Simulation summary

Crystal	Space group	Method	Remark	Energy of mixing from BaTiS3 and BaNbS3 in the P63/mmc structure [meV/atom]
Ba2TiNbS6	P-3m1	MACE-MPA-0 (machine-learned potential)	doubtful: the cell and its end members may not have kept one structure	1.244